{"formula": "film of WB2(0001) on ε-GaSe(0001)", "xc": "r2SCAN+rVV10 with HSE06 band edges", "remark": "this method failed a lab check: a barrier's change between two metals on one substrate", "electron barrier [eV]": 0.97, "hole barrier [eV]": 0.81}